First-principles data

[r²SCAN] YRhC [P42/mmc], on the lattice of YCoC: elastic tensor component C33 = 174.3 GPa, elastic tensor component C44 = 50.31 GPa, isotropic Poisson ratio (VRH) = 0.351, speed of sound (longitudinal, polycrystalline) = 6.249 km s⁻¹, polycrystalline shear wave velocity = 2.994 km s⁻¹, Debye temperature from elastic wave velocities = 404.5 K
[LDA] Ca₂ZnO₃ [P3̄m1]: elastic tensor component C33 = 253.7 GPa, elastic tensor component C44 = 75.62 GPa, isotropic Poisson ratio (VRH) = 0.307, speed of sound (longitudinal, polycrystalline) = 7.212 km s⁻¹, polycrystalline shear wave velocity = 3.805 km s⁻¹, Debye temperature from elastic wave velocities = 558.1 K
[r²SCAN] Cs₂CdGeO₄ [I4̄]: elastic tensor component C33 = 52.85 GPa, elastic tensor component C44 = 22.61 GPa, isotropic Poisson ratio (VRH) = 0.350, speed of sound (longitudinal, polycrystalline) = 3.812 km s⁻¹, polycrystalline shear wave velocity = 1.831 km s⁻¹, Debye temperature from elastic wave velocities = 227.0 K
[HSE06] HfTiN [P4/nmm]: elastic tensor component C33 = 308.4 GPa, elastic tensor component C44 = 135.5 GPa, isotropic Poisson ratio (VRH) = 0.242, speed of sound (longitudinal, polycrystalline) = 6.207 km s⁻¹, polycrystalline shear wave velocity = 3.621 km s⁻¹, Debye temperature from elastic wave velocities = 501.0 K
[r²SCAN] GaAl₄BP₆ [P3m1], lattice parameters set to GaAl₄BAs₆ values: elastic tensor component C33 = 148.7 GPa, elastic tensor component C44 = 46.12 GPa, isotropic Poisson ratio (VRH) = 0.177, speed of sound (longitudinal, polycrystalline) = 6.985 km s⁻¹, polycrystalline shear wave velocity = 4.376 km s⁻¹, Debye temperature from elastic wave velocities = 516.9 K
[HSE06] YCu₃P₂ [P3̄m1]: elastic tensor component C33 = 167.6 GPa, elastic tensor component C44 = 39.01 GPa, isotropic Poisson ratio (VRH) = 0.346, speed of sound (longitudinal, polycrystalline) = 5.147 km s⁻¹, polycrystalline shear wave velocity = 2.496 km s⁻¹, Debye temperature from elastic wave velocities = 338.0 K
[PBEsol] Ni₅Cu₂Sn [I4/mmm]: elastic tensor component C33 = 230.3 GPa, elastic tensor component C44 = 122.0 GPa, isotropic Poisson ratio (VRH) = 0.332, speed of sound (longitudinal, polycrystalline) = 5.514 km s⁻¹, polycrystalline shear wave velocity = 2.766 km s⁻¹, Debye temperature from elastic wave velocities = 407.9 K
[r²SCAN] HfTi₃N₂ [P4mm]: elastic tensor component C33 = 289.8 GPa, elastic tensor component C44 = 123.5 GPa, isotropic Poisson ratio (VRH) = 0.248, speed of sound (longitudinal, polycrystalline) = 6.907 km s⁻¹, polycrystalline shear wave velocity = 4.000 km s⁻¹, Debye temperature from elastic wave velocities = 561.7 K